DFT results

Q: What does r2SCAN+D3(BJ) give for Au$_5$MgAs (#123) (remark: doubtful)?
A: The density of states within about 0.2 eV of the Fermi level is 0.290 states/eV per atom.